Silicon replacing oxygen in ZrO2 in Pca21 (substitutional site 4a, first coordination shell 3 × Zr and 1 × O, average site-to-neighbour distance 2.23 Å) was studied in DD-RSH-CAM, where its distance from the Si atom to its nearest neighbour, O (charge +4) equals 1.68 Å, its displacement of the Si atom from the lattice site (charge +4) equals 1.76 Å, its distance from the Si atom to its nearest neighbour, O (charge +2) equals 1.70 Å, its displacement of the Si atom from the lattice site (charge +2) equals 1.20 Å, its distance from the Si atom to its nearest neighbour, O (charge 0) equals 1.76 Å and its displacement of the Si atom from the lattice site (charge 0) equals 0.95 Å.
Silicon replacing tantalum in LiNbO3-type TaLiO3 was studied in DFT (r2SCAN), where its distance from the Si atom to its nearest neighbour, O (charge +3) equals 1.60 Å and its displacement of the Si atom from the lattice site (charge +3) equals 0.91 Å.
Within DFT (r2SCAN), Si on O's site in α-Ga2O3 in R-3c is found to have a distance from the Si atom to its nearest neighbour, O (charge 0) of 1.79 Å, a displacement of the Si atom from the lattice site (charge 0) of 0.87 Å, a distance from the Si atom to its nearest neighbour, Ga (charge -2) of 2.15 Å and a displacement of the Si atom from the lattice site (charge -2) of 0.06 Å.
Within DFT (r2SCAN), the silicon interstitial in TiZrPb2O6 in R3m (remark: this charge state isn't settled) is found to have a distance from the Si atom to its nearest neighbour, O (charge +4) of 1.69 Å, a distance from the Si atom to its nearest neighbour, O (charge +2) of 1.64 Å and a distance from the Si atom to its nearest neighbour, O (charge 0) of 1.67 Å.